Computed values

SrBaBr₂I₂ (#74) | r²SCAN (remark: doubtful: the cell and its end members may not have kept one structure) | ΔH_mix relative to BaBrI (P4/nmm) and SrBrI (P4/nmm) 5.391 meV/atom